Formula	Symmetry	Case	Method	Result
Te4S	No. 5	temperature: 300	r²SCAN+rVV10	lattice thermal conductivity along the c axis at 300 K (BTE, r2SCAN) 0.68 W/(m·K)
Rb5SnP3	Pnma	temperature: 300	r²SCAN	lattice thermal conductivity along the c axis at 300 K (BTE, r2SCAN) 0.38 W/(m·K)
LiCu2VSe4	No. 111	temperature: 300	r²SCAN	lattice thermal conductivity along the c axis at 300 K (BTE, r2SCAN) 4.35 W/(m·K)
Cs2BiSb	P21/c	temperature: 300	r²SCAN+rVV10	lattice thermal conductivity along the c axis at 300 K (BTE, r2SCAN) 0.34 W/(m·K)
Cs2CdSnTe4	I-42m	temperature: 300	r²SCAN+rVV10	lattice thermal conductivity along the c axis at 300 K (BTE, r2SCAN) 1.37 W/(m·K)
TiGeO4	Cmmm	temperature: 300	r²SCAN	lattice thermal conductivity along the c axis at 300 K (BTE, r2SCAN) 28.48 W/(m·K)
BePd2S3	No. 115	temperature: 300	r²SCAN	lattice thermal conductivity along the c axis at 300 K (BTE, r2SCAN) 9.18 W/(m·K); r2SCAN isotope effect P = (κ_pure − κ_nat)/κ_nat on the lattice thermal conductivity at 300 K 9.4 %
CuBeAlO3	R3m	temperature: 300, grain: 20	r²SCAN	lattice thermal conductivity along the c axis at 300 K (BTE, r2SCAN) 61.39 W/(m·K)
rutile-type MgH2	-	temperature: 300	r²SCAN	lattice thermal conductivity along the c axis at 300 K (BTE, r2SCAN) 47.84 W/(m·K)
ZrW2N4	No. 60	temperature: 300	r²SCAN	lattice thermal conductivity along the c axis at 300 K (BTE, r2SCAN) 37.09 W/(m·K)
AgCuBeSnTe4	No. 82	temperature: 300	r²SCAN+rVV10	lattice thermal conductivity along the c axis at 300 K (BTE, r2SCAN) 3.66 W/(m·K)
CeHf7O16	No. 3	temperature: 300	r²SCAN	lattice thermal conductivity along the c axis at 300 K (BTE, r2SCAN) 6.96 W/(m·K)